{"formula": "Co2Cu5", "sg": "R-3m", "xc": "MACE-MPA-0 (machine-learned potential)", "lowest optical phonon at the zone centre (negative if imaginary) [cm⁻¹]": 48.51}
{"formula": "RuPt8", "sg": "I4/mmm", "xc": "PET-OMAD-S (machine-learned potential)", "lowest optical phonon at the zone centre (negative if imaginary) [cm⁻¹]": 99.30}
{"formula": "Hf2TaGe2", "sg": "P4/mbm", "xc": "PBEsol", "lowest optical phonon at the zone centre (negative if imaginary) [cm⁻¹]": 86.11}
{"formula": "MoGaO4", "sg": "I41md", "xc": "PBEsol", "lowest optical phonon at the zone centre (negative if imaginary) [cm⁻¹]": 111.3}